At the ωB97M-V/C-PCM//B3LYP-D4 level, the aqueous cleavage of the In-O bond of In(OH)2(H2O)-OZn(OH)(H2O)2 (a cluster model of an oxide of In, Ga, Zn or Sn, such as IGZO or ITO) by HF2⁻ (3 further explicit waters, etchant at 1 mol/L, a path on which the metal first binds the new group) (remark: this method missed its lab check; includes the metal's uptake of water; the metal may hold too few waters; forms with a further bridge, which can be much lower, were left out) shows a Gibbs free energy of association of the separated reactants into the reactant complex at 25 °C of -25.1 kJ/mol, an activation free energy from the separated reactants to the first transition state (In–F bond formation) at 25 °C of -6.2 kJ/mol, a ΔG of the first intermediate (bond unbroken, new non-aqua ligand on the metal) vs. separated reactants at 25 °C of -44.7 kJ/mol, a relative free energy of TS2 at 25 °C (In-F bond formation, separated reactants taken as zero) of -27.7 kJ/mol, a ΔG of the second intermediate vs. separated reactants (bond intact, new ligand other than H2O on the metal, 25 °C) of -69.7 kJ/mol and a G(TS3, 2 H transfers) − ΣG(isolated reactants) at 25 °C of -33.6 kJ/mol.

According to PBE0-D3(BJ)/SMD//B3LYP-D4, the aqueous cleavage of the Si-As bond of Si(OH)3-AsH2 (a cluster model of arsenic-doped silicon) by OH⁻ (1 M etchant, 3 more waters treated explicitly, associative channel) (remark: this method missed its lab check) has a Gibbs free energy of association of the separated reactants into the reactant complex at 25 °C of -16.0 kJ/mol, a Gibbs free energy difference ΔG at 25 °C of transition state 1 (Si-O formation accompanied by H transfer) with respect to the sum of the isolated reactants of 45.9 kJ/mol, a free energy of intermediate 1 (adduct) at 25 °C with respect to the separated reactants of 9.4 kJ/mol, a Gibbs energy of the 2nd intermediate with respect to the infinitely separated reactants at 25 °C (bond ruptured, new group attached to the centre) of -40.9 kJ/mol, a relative Gibbs energy of the third transition state (hydrogen transfer, 25 °C, separated reactants = 0) of -26.6 kJ/mol and a Gibbs free energy change from the separated reactants to the product complex at 25 °C of -74.8 kJ/mol.

At the r²SCAN-D4/SMD//B3LYP-D4 level, the aqueous cleavage of the Ge-Si bond of Ge(SiH3)(OH)2-SiH3 (a cluster model of SiGe) by F⁻ (4 further explicit waters, etchant at 1 mol/L, associative path) (remark: this method missed its lab check) shows a Gibbs free energy of association of the separated reactants into the reactant complex at 25 °C of 11.1 kJ/mol, an activation free energy from the separated reactants to the first transition state (Ge–F bond formation) at 25 °C of 32.4 kJ/mol, a free energy of intermediate 1 (adduct) at 25 °C with respect to the separated reactants of 24.5 kJ/mol, a ΔG‡(TS2) with respect to the separated reactants for Ge–Si bond scission at 25 °C of 115.7 kJ/mol, a Gibbs energy of the 2nd intermediate with respect to the infinitely separated reactants at 25 °C (bond ruptured, new group attached to the centre) of 110.4 kJ/mol and a G(TS3, 2 H transfers) − ΣG(isolated reactants) at 25 °C of 114.3 kJ/mol.

At the LC-ωPBE-D3(BJ)/SMD//B3LYP-D4 level, the Ge-H cleavage reaction between the HF2⁻ anion and SiGe in aqueous media (cluster model: GeH(SiH3)2-H) (reactants plus 3 explicit H2O, etchant conc. 1 M, direct non-adduct route) (remark: this method missed its lab check) shows a Gibbs free energy of association of the separated reactants into the reactant complex at 25 °C of 25.2 kJ/mol, a Gibbs energy of the transition state relative to the separated reactants (2 Ge-F bonds form, Ge-H breaks and H transfer, 25 °C) of 142.5 kJ/mol and a Gibbs free energy change from the separated reactants to the product complex at 25 °C of 34.0 kJ/mol.

At the r²SCAN-D4/SMD//B3LYP-D4 level, Zr–O bond cleavage in ZrF3-OZr(OH)3 (a cluster model of ZrO2) by OH⁻ in aqueous solution (1 M etchant, +3 explicit H2O, hydrolytic cleavage) (remark: this method missed its lab check; includes the metal's uptake of water; the metal may hold too few waters; forms with a further bridge, which can be much lower, were left out) shows a Gibbs free energy of association of the separated reactants into the reactant complex at 25 °C of -133.8 kJ/mol, a free energy barrier to Zr–O bond breaking measured from the isolated reactants at 25 °C of -75.5 kJ/mol and a Gibbs free energy change from the separated reactants to the product complex at 25 °C of -117.2 kJ/mol.

At the ωB97M-V/SMD//B3LYP-D4 level, the reaction of NH3 with Ge(OH)3–OGe(OH)3 (model compound for GeO2) that cleaves the Ge–O linkage in aqueous solution (1 M etchant, 3 more waters treated explicitly, associative channel) (remark: this method missed its lab check) shows a Gibbs free energy of association of the separated reactants into the reactant complex at 25 °C of 12.9 kJ/mol, an activation free energy from the separated reactants to the first transition state (Ge–N bond formation) at 25 °C of 26.5 kJ/mol, a free energy of intermediate 1 (adduct) at 25 °C with respect to the separated reactants of 0.8 kJ/mol, a relative free energy of TS2 at 25 °C (Ge-O bond formation, separated reactants taken as zero) of 29.1 kJ/mol, a ΔG(IM2) relative to isolated reactants (adduct, T = 25 °C) of 21.2 kJ/mol and a G(TS3, 2 H transfers) − ΣG(isolated reactants) at 25 °C of 56.3 kJ/mol.

According to LC-ωPBE-D3(BJ)/SMD//B3LYP-D4, the aqueous cleavage of the Si-Si bond of Si(SiH3)2F-SiH3 (a cluster model of silicon) by water (3 further explicit waters, in pure water, associative path) (remark: this method missed its lab check) has a Gibbs free energy of association of the separated reactants into the reactant complex at 25 °C of 15.9 kJ/mol, a G(adduct intermediate) − G(separated reactants) at 25 °C of 71.7 kJ/mol, a relative Gibbs energy of TS2 at 25 °C (Si-Si bond cleavage and 2 H transfers, separated reactants = 0) of 113.8 kJ/mol and a Gibbs free energy change from the separated reactants to the product complex at 25 °C of -64.3 kJ/mol.

At the DLPNO-CCSD(T)/CBS//B3LYP-D4 plus ωB97M-V/SMD solvation level, the aqueous cleavage of the B-O bond of [B(OH)3-OSiH3]⁻ (a cluster model of borosilicate glass) by F⁻ (dissociative reaction path, 1 M etchant, 3 added explicit waters) (remark: this method missed its lab check; continuum solvation is poor at so high a charge) shows a Gibbs free energy of association of the separated reactants into the reactant complex at 25 °C of 33.7 kJ/mol, a Gibbs energy of the first transition state relative to the separated reactants (B-O breaks, 25 °C) of 67.7 kJ/mol, a G_INT − ΣG(isolated reactants) at 25 °C for the bond-broken intermediate with the vacated site unoccupied of 35.1 kJ/mol, a relative free energy of TS2 at 25 °C (B-F bond formation, separated reactants taken as zero) of 66.9 kJ/mol and a Gibbs free energy change from the separated reactants to the product complex at 25 °C of 37.3 kJ/mol.

At the PBE0-D3(BJ)/SMD//B3LYP-D4 level, the aqueous cleavage of the Si-N bond of Si(SiH3)(NH2)2-NHSiH3 (a cluster model of silicon-rich nitride) by HF with H3O⁺ (3 extra explicit H2O, [preassociated etchant] = 1 M, associative mechanism) (remark: this method missed its lab check) shows a Gibbs free energy of association of the separated reactants into the reactant complex at 25 °C of -28.9 kJ/mol, a free energy of intermediate 1 (adduct) at 25 °C with respect to the separated reactants of -91.8 kJ/mol, a relative free energy of TS2 at 25 °C (Si-O bond formation, separated reactants taken as zero) of -56.2 kJ/mol, a ΔG(IM2) relative to isolated reactants (adduct, T = 25 °C) of -70.7 kJ/mol, a Gibbs free energy of the third intermediate (adduct) relative to the separated reactants at 25 °C of -61.5 kJ/mol and a Gibbs free energy of the fourth transition state (2 H transfers) relative to the separated reactants at 25 °C of -62.2 kJ/mol.

According to r²SCAN-D4/SMD//B3LYP-D4, the hydrolysis of the Ge–H bond in the germanium cluster model GeH(GeH3)2–H in aqueous solution (1 further explicit water, in pure water, direct path with no adduct) (remark: this method missed its lab check) has a Gibbs free energy of association of the separated reactants into the reactant complex at 25 °C of 17.9 kJ/mol, a Gibbs energy of the activated complex minus that of the isolated reactants at 25 °C (Ge–O formation and Ge–H rupture with transfer of hydrogen) of 202.0 kJ/mol and a Gibbs free energy change from the separated reactants to the product complex at 25 °C of 19.8 kJ/mol.

According to PBE0-D3(BJ)/SMD//B3LYP-D4, the Hf-O bond-breaking reaction in wet etching of Hf silicate by aqueous HCl (cluster model HfF3-OSi(OH)3) (extra explicit H2O: 3, etchant: 1 mol/L, preassociated, pathway: metal binds incoming ligand first) (remark: this method missed its lab check; includes the metal's uptake of water; the metal may hold too few waters; forms with a further bridge, which can be much lower, were left out) has a Gibbs free energy of association of the separated reactants into the reactant complex at 25 °C of -49.9 kJ/mol, an activation free energy from the separated reactants to the first transition state (Hf–Cl bond formation) at 25 °C of -16.6 kJ/mol, a Gibbs free energy change from the separated reactants to the bond-intact intermediate bearing a new non-water ligand on the metal center at 25 °C of -56.7 kJ/mol, a ΔG‡(TS2) with respect to the separated reactants for Hf–O bond scission at 25 °C of -32.4 kJ/mol and a Gibbs free energy change from the separated reactants to the product complex at 25 °C of -56.6 kJ/mol.

According to ωB97M-V/SMD//B3LYP-D4, Si–Ge bond cleavage in Si(SiH3)2(OH)-GeH3 (a cluster model of SiGe) by OH⁻ in aqueous solution (reactants plus 3 explicit H2O, etchant conc. 1 M, direct non-adduct route) (remark: this method missed its lab check) has a Gibbs free energy of association of the separated reactants into the reactant complex at 25 °C of -17.0 kJ/mol, a Gibbs free energy change from the isolated reactants to the first transition state, where the silicon–oxygen bond forms and the silicon–germanium bond breaks, at 25 °C of 39.5 kJ/mol, a ΔG of the intermediate vs. separated reactants (bond broken, new group bound to the center, 25 °C) of -21.7 kJ/mol, a TS2 free energy referenced to the free reactants (H-transfer step, T = 25 °C) of -2.8 kJ/mol and a Gibbs free energy change from the separated reactants to the product complex at 25 °C of -82.4 kJ/mol.

According to ωB97M-V/C-PCM//B3LYP-D4, the aqueous cleavage of the Sn-O bond of Sn(OH)3-OIn(OH)2(H2O) (a cluster model of an oxide of In, Ga, Zn or Sn, such as IGZO or ITO) by acid hydrolysis with H3O⁺ (3 further explicit waters, etchant at 1 mol/L) (remark: this method missed its lab check; includes the metal's uptake of water; the metal may hold too few waters; forms with a further bridge, which can be much lower, were left out) has a Gibbs free energy of association of the separated reactants into the reactant complex at 25 °C of -120.7 kJ/mol and a Gibbs free energy change from the separated reactants to the product complex at 25 °C of -64.4 kJ/mol.

At the r²SCAN-D4/SMD//B3LYP-D4 level, the reaction of HF with GeH(SiH3)(OH)–SiH3 (model compound for SiGe) that cleaves the Ge–Si linkage in aqueous solution (1 M etchant, 3 more waters treated explicitly, associative channel) (remark: this method missed its lab check) shows a Gibbs free energy of association of the separated reactants into the reactant complex at 25 °C of 12.9 kJ/mol, a first transition-state Gibbs energy referenced to infinitely separated reactants (germanium–fluorine bond formation and 4 hydrogen transfers, 25 °C) of 51.2 kJ/mol, a G(adduct intermediate) − G(separated reactants) at 25 °C of 10.2 kJ/mol, a G_rel of the second TS (Ge–Si bond rupture with 2 H transfers, 25 °C, isolated reactants = 0) of 148.8 kJ/mol and a Gibbs free energy change from the separated reactants to the product complex at 25 °C of -3.0 kJ/mol.

At the PBE0-D3(BJ)/SMD//B3LYP-D4 level, the aqueous cleavage of the Si-Si bond of Si(SiH3)F2-SiH3 (a cluster model of silicon) by water (helped by HF) (3 further explicit waters, etchant at 1 mol/L, associative path) (remark: this method missed its lab check) shows a Gibbs free energy of association of the separated reactants into the reactant complex at 25 °C of 33.9 kJ/mol, a Gibbs free energy difference ΔG at 25 °C of transition state 1 (Si-O formation accompanied by H transfer) with respect to the sum of the isolated reactants of 55.4 kJ/mol, a free energy of intermediate 1 (adduct) at 25 °C with respect to the separated reactants of 41.7 kJ/mol, a ΔG_TS2 (Si-Si breaking, T = 25 °C, relative to the free reactants) of 95.4 kJ/mol, a Gibbs energy of the 2nd intermediate with respect to the infinitely separated reactants at 25 °C (bond ruptured, new group attached to the centre) of 76.9 kJ/mol and a G(TS3, 4 H transfers) − ΣG(isolated reactants) at 25 °C of 77.0 kJ/mol.

At the LC-ωPBE-D3(BJ)/SMD//B3LYP-D4 level, the aqueous cleavage of the Si-C bond of Si(OH)3-C≡CH (a cluster model of a low-k film, as made or after a plasma) by HF (3 further explicit waters, etchant at 1 mol/L, associative path) (remark: this method missed its lab check) shows a Gibbs free energy of association of the separated reactants into the reactant complex at 25 °C of 16.6 kJ/mol, a first transition-state Gibbs energy referenced to infinitely separated reactants (silicon–fluorine bond formation and 2 hydrogen transfers, 25 °C) of 54.9 kJ/mol, a G(adduct intermediate) − G(separated reactants) at 25 °C of 35.7 kJ/mol, a relative Gibbs energy of TS2 at 25 °C (Si-C cleavage and 2 H transfers, separated reactants = 0) of 92.7 kJ/mol and a Gibbs free energy change from the separated reactants to the product complex at 25 °C of -63.8 kJ/mol.